Q: What does DFT (PBEsol) give for TaIrB2 [P-6m2]?
A: The formation energy from the elements is -0.19 eV atom⁻¹.

Task: estimate the r2SCAN meta-GGA result for ScRu2Ga [Fm-3m].
Answer: net spin moment 0.00 μB per atom

Q: What does r2SCAN meta-GGA give for BaCa2Cd4Zn2P6 [C2/m]?
A: The formation energy from the elements is -0.73 eV atom⁻¹.

Q: What does r2SCAN meta-GGA give for the AlIrTeO6(111) surface [P4_2nm] (remark: may be polar)?
A: The surface energy σ is 1.48 J/m^2.